DFT results

At the hybrid DFT (HSE06) level, CoPdNi2(1 0 0) surface [I-4m2] (8.9 Å thin film) (remark: doubtful: the cells may be in different spin or electronic states, so their differences needn't come from the stated change) shows a density of states within about 0.2 eV of the Fermi energy of 0.273 states/eV per atom, a spin polarisation in the vicinity of the Fermi level of -12.87 % and a maximum spin magnetic moment on a single atom of 2.401 μB.

According to hybrid DFT (HSE06), PdAu2 [R-3m] has a density of states within about 0.2 eV of the Fermi energy of 0.294 states/eV per atom.

At the r²SCAN+SOC level, ZrTi2V2N5 [I4/mmm] shows a density of states within about 0.2 eV of the Fermi energy of 0.560 states/eV per atom.

According to r²SCAN+SOC, the (10-10) surface of La3Ir2PtSn3 [P-62m] (19.4 Å film) has a density of states within about 0.2 eV of the Fermi energy of 0.502 states/eV per atom.

At the MS0 level, HfAgZn(0 0 1) surface [P4/nmm] (10.7 Å thin film) shows a density of states within about 0.2 eV of the Fermi energy of 1.132 states/eV per atom.

According to DFT (r2SCAN), Ag3Cu2Al3(11-20) surface [R3m] (5.7 Å thin film) has a density of states within about 0.2 eV of the Fermi energy of 0.342 states/eV per atom.

According to TM, PtCu(0 0 1) surface [I4_1/amd] (15.2 Å thin film) has a density of states within about 0.2 eV of the Fermi energy of 1.029 states/eV per atom.

According to vdW-DF-C09, ZrTiN(0 0 1) surface [C2/m] (19.7 Å thin film) has a density of states within about 0.2 eV of the Fermi energy of 0.920 states/eV per atom.

At the HISS level, Ag3CuAl3(1 1 0) surface [I4mm] (4.2 Å thin film) (remark: doubtful) shows a density of states within about 0.2 eV of the Fermi energy of 0.234 states/eV per atom.

According to WC, a slab model of the (110) surface of La4Sc (≈8-Å-thick layer, film plane {100} in the underlying cubic frame, outermost La exchanged for Lu) has a density of states within about 0.2 eV of the Fermi energy of 2.356 states/eV per atom.

According to DFT (LDA), the (0001) surface plane of In2Se (diindium selenide) [P6_3/mmc] (22.5 Å thin film) has a density of states within about 0.2 eV of the Fermi energy of 0.264 states/eV per atom.

At the TASK level, a slab model of the (001) surface of CoNi2Al2 (≈7-Å-thick layer with the outermost Ni substituted by Ag, indices in the ordered crystal's lattice basis) shows a density of states within about 0.2 eV of the Fermi energy of 0.277 states/eV per atom, a spin polarisation in the vicinity of the Fermi level of 32.37 % and a maximum spin magnetic moment on a single atom of 0.498 μB.